| formula | symmetry | system | method | result |
|---|---|---|---|---|
| rhombohedral MnPtF6 | R-3 | (01-12)-oriented surface, terminated by F over 2 F, from the bulk band edges | HSE | ionization energy 9.01 eV |
| hexagonal ScAl3C3 | P6_3/mmc | H interstitial defect, defect formation energy minimized over growth conditions | r2SCAN with HSE06 band edges | defect formation enthalpy with the Fermi energy at midgap 0.89 eV |